{"formula": "Cr(OH)3", "sg": "R-3", "xc": "r²SCAN+U", "depth of the other spin channel's band edge below the valence band maximum [eV]": 1.44, "absolute difference between majority- and minority-spin CBM energies [eV]": 0.96}
{"formula": "Co(HSeO3)2·2H2O", "sg": "P21/c, No. 14", "xc": "r²SCAN+U+rVV10", "depth of the other spin channel's band edge below the valence band maximum [eV]": 0.22, "absolute difference between majority- and minority-spin CBM energies [eV]": 0.52}
{"formula": "Rb3CeSc2S6", "sg": "C2/m, No. 12", "xc": "r²SCAN+rVV10", "depth of the other spin channel's band edge below the valence band maximum [eV]": 1.94, "absolute difference between majority- and minority-spin CBM energies [eV]": 0.05}
{"formula": "Rb4(O2)Br3", "sg": "C2/c, No. 15", "xc": "r²SCAN+rVV10", "depth of the other spin channel's band edge below the valence band maximum [eV]": 0.45, "absolute difference between majority- and minority-spin CBM energies [eV]": 2.07}
{"formula": "Rb5Ni2O4", "sg": "P-1, No. 2", "xc": "r²SCAN", "depth of the other spin channel's band edge below the valence band maximum [eV]": 0.73, "absolute difference between majority- and minority-spin CBM energies [eV]": 0.93}
{"formula": "Li2IrF6", "sg": "P42/mnm, No. 136", "xc": "r²SCAN", "depth of the other spin channel's band edge below the valence band maximum [eV]": 0.30, "absolute difference between majority- and minority-spin CBM energies [eV]": 2.67}
{"formula": "C18H12CuN2O2", "sg": "P21/c", "xc": "r²SCAN+rVV10", "depth of the other spin channel's band edge below the valence band maximum [eV]": 0.05, "absolute difference between majority- and minority-spin CBM energies [eV]": 0.01}
{"formula": "CaAgMoCl6", "sg": "P-31c, No. 163", "xc": "r²SCAN+U+rVV10", "depth of the other spin channel's band edge below the valence band maximum [eV]": 0.26, "absolute difference between majority- and minority-spin CBM energies [eV]": 0.29}
{"formula": "Ba2Yb(BO3)2Cl", "sg": "P21/m, No. 11", "xc": "r²SCAN", "depth of the other spin channel's band edge below the valence band maximum [eV]": 0.23, "absolute difference between majority- and minority-spin CBM energies [eV]": 3.67}
{"formula": "CsCrVI6", "sg": "P312, No. 149", "xc": "r²SCAN+U+rVV10", "depth of the other spin channel's band edge below the valence band maximum [eV]": 0.70, "absolute difference between majority- and minority-spin CBM energies [eV]": 1.87}
{"formula": "Rb2CoPdCl6", "sg": "R-3m, No. 166", "xc": "r²SCAN+U", "depth of the other spin channel's band edge below the valence band maximum [eV]": 0.43, "absolute difference between majority- and minority-spin CBM energies [eV]": 2.00}
{"formula": "Mg30CoFeO32", "sg": "P4/mmm, No. 123", "xc": "r²SCAN+U", "depth of the other spin channel's band edge below the valence band maximum [eV]": 0.97, "absolute difference between majority- and minority-spin CBM energies [eV]": 0.94}
{"formula": "K2SrNpO4", "sg": "P2/m", "xc": "r²SCAN+U", "depth of the other spin channel's band edge below the valence band maximum [eV]": 1.67, "absolute difference between majority- and minority-spin CBM energies [eV]": 0.41}
{"formula": "Rb3PuF7", "sg": "Cm, No. 8", "xc": "r²SCAN+U", "depth of the other spin channel's band edge below the valence band maximum [eV]": 1.33, "absolute difference between majority- and minority-spin CBM energies [eV]": 1.02}
{"formula": "Rb3IrF7", "sg": "Cm, No. 8", "xc": "r²SCAN", "depth of the other spin channel's band edge below the valence band maximum [eV]": 0.27, "absolute difference between majority- and minority-spin CBM energies [eV]": 2.53}
{"formula": "Cs3MnO4", "sg": "Imm2, No. 44", "xc": "r²SCAN+U", "depth of the other spin channel's band edge below the valence band maximum [eV]": 1.19, "absolute difference between majority- and minority-spin CBM energies [eV]": 0.58}